With HSE06, on r2SCAN+rVV10's cells, we obtain for caesium oxide [Fd-3m] a HSE06 bandgap pressure coefficient dE_g/dP of 350.6 meV per GPa.

Calculations on InN3 [R-3m] with HSE06, on r2SCAN's cells yield a HSE06 bandgap pressure coefficient dE_g/dP of -126.0 meV per GPa and a dE_g/d(ln V) (HSE06) of 1.98 eV.

With HSE06, on r2SCAN's cells, we obtain for CsNa2Pb2Cl7 [P4/mmm] a HSE06 bandgap pressure coefficient dE_g/dP of -131.3 meV per GPa and a dE_g/d(ln V) (HSE06) of 3.56 eV.

With HSE06, on r2SCAN+rVV10's cells, we obtain for CsYMgTe2Se [Cmcm] a HSE06 bandgap pressure coefficient dE_g/dP of -115.3 meV per GPa and a dE_g/d(ln V) (HSE06) of 2.64 eV.

Calculations on half-Heusler TiPdSn [F-43m] with HSE06, on r2SCAN's cells yield a HSE06 bandgap pressure coefficient dE_g/dP of 6.8 meV per GPa.

Calculations on CsYMgTeSe2 [Cmcm] with HSE06, on r2SCAN+rVV10's cells yield a HSE06 bandgap pressure coefficient dE_g/dP of -71.9 meV per GPa and a dE_g/d(ln V) (HSE06) of 1.51 eV.

With HSE06, on r2SCAN's cells, we obtain for Cu3GaTiSe4 [P-43m] a HSE06 bandgap pressure coefficient dE_g/dP of -121.0 meV per GPa.

Calculations on InAsF6 [R-3] with HSE06, on r2SCAN's cells yield a HSE06 bandgap pressure coefficient dE_g/dP of -209.2 meV per GPa and a dE_g/d(ln V) (HSE06) of 4.04 eV.